Simulation summary

HSE06 predicts that tetragonal BaAg3Si [I4mm] has a ΔE_f of -0.20 eV per atom.